First-principles data

gallium(III) antimonide-I, external pressure of 0.5 GPa
functional: PBEsol
bulk modulus B0: 54 GPa
lab value: GaSb (F-43m) at ambient pressure: bulk modulus = 56.5 GPa